Computed values

compound & symmetry & functional & CBM effective mass [m0] & experimental value \\
\hline
rhombohedral Ti$_{3}$W(PO$_{4}$)$_{6}$ & R3 & DFT-r2SCAN & 18.00 & - \\
enargite-type Cu$_{3}$PS$_{4}$ & - & DFT-r2SCAN & 0.85 & - \\
tetragonal Cu$_{2}$O & I4$_{1}$/amd & DFT-r2SCAN & 0.74 & Cu2O (phase not stated): electron mass 0.99 m_e (Γ6+ conduction band) \\
RbLiReBr6 & P-31c & r2SCAN+rVV10 & 8.70 & - \\